Within r²SCAN+rVV10, a (1 1 0)-oriented surface of half-Heusler MgPdSb in F-43m, No. 216 is found to have a surface energy of 1.1 J/m^2.

Within PBE, V Σ3(111) GB + Ni is found to have a ΔE_seg of -0.341 eV per solute, an embrittling potency of -0.087 eV per solute, a weakest-bound solute segregation energy of -0.341 eV and a grain boundary excess length of 0.510 Å.